Computed values

DFT-HSE06 run on FeSn2 (P4/mmm) finished: magnetic moment = 0.8 μB per atom
DFT (LDA) run on Au5Ti (Cmmm, #65), at 20 GPa finished: magnetic moment = 0.0 μB per atom
DFT-PBEsol run on Fe2As2O7 (C2/m, #12), same cell size and shape as Fe2P2O7 finished: magnetic moment = 0.7 μB per atom
B1WC run on Na2RbGd3S6 (C2/m, #12) finished: magnetic moment = 1.8 μB per atom
optB88-vdW run on Ni9FeMn2 (P-3m1, #164) finished: magnetic moment = 1.2 μB per atom
DFT-HSE06 run on NiIn2 (Fm-3m), on the lattice of AuIn2 finished: magnetic moment = 0.1 μB per atom
OFR2 run on GaNi2Co (P4/mmm, #123), ε_[001] = -2%, uniaxial finished: magnetic moment = 0.5 μB per atom
DFT-HSE06 run on MnTe (Cmc21), +2.4% biaxial strain in the (100) plane finished: magnetic moment = 0.0 μB per atom